{"compound": "F/a-Al2O3 at 7.2 F atoms nm⁻²", "system": "C atom (bonded to 3 H and C; one of 2 alike) of intact adsorbed AlMe2(OiPr), adsorbed at a surface density of 0.90 × 10¹⁴ per cm²", "method": "r2SCAN on r2SCAN+rVV10 geometries", "remark": "one small patch, and a learned potential made the glass; the surface is metastable, as it has a lower form; a bond of the surface opens", "net Bader charge of the carbon atom in the ground state [e]": 0.07, "Bader charge on C in the core-hole state, including the charge of the hole [e]": -1.08, "gain in QTAIM electron population of the adsorbate due to the core hole (exaggerates the charge transfer)": 0.06, "peak-to-peak variation of the initial-state carbon 1s shift among like atoms [eV]": 0.27}